First-principles data

- Ba2AgInO4 (P4/mmm): r2SCAN closest Ag–O contact distance 2.02 angstrom, closest In–O contact distance 2.08 angstrom, closest Ba–O contact distance 2.81 angstrom
- V2CoRh (P4/mmm): r2SCAN bare Drude plasma energy 5.21 eV, lowest bare plasma energy over all polarisations 3.97 eV, lowest plasmon energy ħω_pl 12.05 eV, solar absorptance at zero transmittance 36 %, visible transmittance T_vis at a film thickness of 10 nm 12 %, hyperbolic window width 0.00 eV
- ZrRhZn (#63): r2SCAN mean Bader charge on zirconium atoms 1.62 e, mean Bader charge on rhodium atoms -1.56 e, mean Bader charge on zinc atoms -0.06 e
- Ba₂CuPaS₅ (#36): r2SCAN+rVV10 VB1–VB2 splitting 0.11 eV
- CoPdAu (#129): r2SCAN+SOC μ_orb of Co (spins ∥ c) 0.083 Bohr magnetons, μ_orb of Pd (spins ∥ c) 0.022 Bohr magnetons, μ_orb of Co (spins ∥ a) 0.063 Bohr magnetons, μ_orb of Pd (spins ∥ a) 0.024 Bohr magnetons
- NaAuUSe₃ (#63): r2SCAN+rVV10 mean Bader charge on sodium atoms 0.88 e, mean Bader charge on gold atoms -0.25 e, mean Bader charge on uranium atoms 1.95 e, mean Bader charge on selenium atoms -0.86 e
- Ca₂IrPtZn (#44): r2SCAN interband ε2 at 0.5 eV 23, interband ε2 at 0.75 eV 26, interband ε2 at 1 eV 18, interband ε2 at 1.25 eV 15, interband ε2 at 1.5 eV 17, interband ε2 at 2 eV 14
- AgPtSbO₆ (#163): r2SCAN formation energy -0.76 eV atom⁻¹
- C9H18ClNO2 (P21): HSE06 calculated direct gap Eg^dir 6.67 eV, calculated E_gap with SO coupling 6.65 eV
- YHfCu₄ (#123): r2SCAN bare Drude plasma energy 3.72 eV, lowest bare plasma energy over all polarisations 2.23 eV, lowest plasmon energy ħω_pl 12.33 eV, solar absorptance at zero transmittance 48 %, visible transmittance T_vis at a film thickness of 10 nm 25 %, hyperbolic window width 0.00 eV
- LiGd₂MoO₆ (#12): r2SCAN+U VB1–VB2 splitting in the spin channel of the VBM 1.73 eV
- Cs₂PbCl₃F (#71): HSE06 calculated band gap 3.72 eV